DFT results

formula & space group & theory & highest plasma frequency [eV] & ratio of the highest to the middle plasma frequency \\
\hline
La₆Ge₂I₅Br₂ & C2/m & r2SCAN+rVV10 & 2.79 & 3.3 \\
PdHf₂Se₆ & C2/m & r2SCAN+rVV10 & 3.44 & 1.8 \\
Rb₃Tl₅ & C2/c & r2SCAN+rVV10 & 2.76 & 2.5 \\
Na₄AgPbBi₂ & Pm & r2SCAN+rVV10 & 3.29 & 2.9 \\
La₅B₂N₆ & C2/m & r2SCAN+rVV10 & 2.64 & 1.5 \\
Sr3SnGeN2 & P21/m & r2SCAN+rVV10 & 3.73 & 5.1 \\
WReTe₂ & Pm & r2SCAN+rVV10 & 2.90 & 3.6 \\
Ac₃ZrBi₂Sb₃ & P6₃/mcm & r2SCAN+rVV10 & 4.80 & 3.1 \\